CaAg2Ga4 (I4/mmm) by GGA-PBEsol => heat of formation -0.2 eV per atom
Bi2CrAlO6 (R3) by HSE => heat of formation -1.9 eV per atom
MgBeSi2P4 (I-4) by DFT-LDA => heat of formation -0.4 eV per atom
CdAl2SnO6 (P-3m1) by r2SCAN+D3(BJ) => heat of formation -2.3 eV per atom
LiThNSe (R-3m) by optPBE-vdW => heat of formation -1.8 eV per atom
WCo (P4/mmm) by RPA@r2SCAN => heat of formation 0.1 eV per atom
SrZrAs2O8 (C2/m) by GGA-PBEsol => heat of formation -2.2 eV per atom
Sc3ZnS (Pm-3m) by HSE => heat of formation -0.8 eV per atom
BaCaCu4In2 (Pmm2) by HSE => heat of formation -0.2 eV per atom
Sn5GeSi4C2 (Cm) by r²SCAN => heat of formation 0.3 eV per atom
RbLi2Bi (R3m) by GGA-PBEsol => heat of formation -0.5 eV per atom
HfW4S10 (C2/m) by rMS-RPBEl (remark: doubtful: it includes the strain energy of another functional's geometry) => heat of formation -0.6 eV per atom
CaLaPdAu (Amm2) by r²SCAN => heat of formation -0.9 eV per atom
Ta2ZnAl (Amm2) by BEEF-vdW => heat of formation -0.1 eV per atom
As2S2Se (R-3m) by rVV10 => heat of formation -0.1 eV per atom
AlClBrI (P2_1/m) by r2SCAN+D3(BJ) => heat of formation -1.3 eV per atom
MgLaCuGa2 (I-4m2) by r²SCAN => heat of formation -0.5 eV per atom
CSi3 (P3m1) by GGA-PBEsol => heat of formation 0.3 eV per atom
BaPt2Cu2 (I4/mmm) by HSE => heat of formation -0.3 eV per atom
NiPdIn4 (P4/mmm) by rMS-RPBEl => heat of formation -0.3 eV per atom
TiPd5P (P4/mmm) by vdW-DF-C09 => heat of formation -0.6 eV per atom
HfTaPdSb3 (I2_12_12_1) by PET-MAD-S 1.6 (machine-learned potential) => heat of formation -0.3 eV per atom
Sc3N2 (P-3m1) by GGA-PBEsol => heat of formation -1.7 eV per atom
PbF2 (Fm-3m) by DFT-LDA => heat of formation -2.5 eV per atom; vs experimental value: formation enthalpy = -675.99 kJ/mol (beta, 298.15 K)